Computed values

Compound	Space group	Case	Method	Result
ZnMg2O3	P-3m1	+1% biaxial strain in the (0001) plane	DFT-LDA	a-axis lattice constant 2.992 Å; lattice parameter c 7.182 Å; mass per unit volume 4.830 g cm⁻³; average distance from each atom to its closest neighbor 2.093 Å; minimum first-shell coordination distance d_min of O 2.084 Å; maximum first-shell O–neighbour separation r_max 2.121 Å
Sn3CdO4	Pmm2	at 3 GPa	r2SCAN+D3(BJ)	a-axis lattice constant 3.701 Å; b 7.636 Å; lattice parameter c 4.478 Å; mass per unit volume 6.986 g cm⁻³; average distance from each atom to its closest neighbor 2.157 Å; minimum first-shell coordination distance d_min of Cd 2.221 Å